Calculated properties

Within r²SCAN, Fe on Al's site in α-Al2O3 (R-3c) (net spin 3 μB at charge +2 and 2 μB at charge +1) is found to have a mass-weighted displacement ΔQ between the charge states (+2/+1) of 0.82 amu^½ Å and a largest displacement of an atom between the charge states (+2/+1) of 0.07 Å.

adsorbed cyclo[CCCHCHCH] on the Al-terminated Al₃Ti(110) surface was studied in r2SCAN+rVV10//rev-vdW-DF2 (remark: the same calculation in rev-vdW-DF2 missed its lab check), where its formation energy (against CH4(g) and H2(g)) equals 6.63 eV.

Within HSE, low-density amorphous InGaZnO₄ (mass density 5.53 g/cm³) containing an H_i defect (average over 3 sites with 2 In around the site) (remark: a learned potential made the glass; not checked against measurements; in r2SCAN it would probably ionise first at some sites; a larger cell would probably lower r2SCAN's barrier at some sites) is found to have a lowest single-hop barrier (charge -1, from H on metal to a hydroxyl) of 1.05 eV.

Within ωB97M-V//PBE0-D3(BJ), the gas-phase reaction SiMe4 → SiMe3 + Me is found to have a bond dissociation enthalpy at 298 K of 395.7 kJ/mol, a Gibbs energy of reaction at 298 K and 1 bar of 344 kJ/mol, a Gibbs energy of reaction at 500 K and 1 bar of 308 kJ/mol and a Gibbs energy of reaction at 700 K and 1 bar of 273 kJ/mol.